| compound | symmetry | case | theory | result |
|---|---|---|---|---|
| Cu | Fm3̄m, #225 | substitutional-interstitial Mn-N pair (Mn on the Cu site), 108-site cell, d_pair = 1.85 Å, 4 host neighbors in common, CN(N–Cu) = 5 | r2SCAN | V_rel(pair) − ΣV_rel(isolated defects) -1.2 Å^3; maximum displacement d_max of the host atoms 0.15 Å; partial charge on manganese from Bader analysis 0.82 e; minimum Mn-Cu distance 2.51 Å; off-center displacement of Mn 0.10 Å; partial charge on nitrogen from Bader analysis -1.26 e |
| Al | Fm3̄m, #225 | substitutional-interstitial W-O pair (W on the Al site), supercell: 108 sites, separation: 5.23 Å, shared host neighbors: none, Al neighbors of O: 4 | r2SCAN | V_rel(pair) − ΣV_rel(isolated defects) 0.4 Å^3; maximum displacement d_max of the host atoms 0.15 Å; partial charge on tungsten from Bader analysis -4.05 e; minimum W-Al distance 2.76 Å; off-center displacement of W 0.02 Å; partial charge on oxygen from Bader analysis -1.86 e |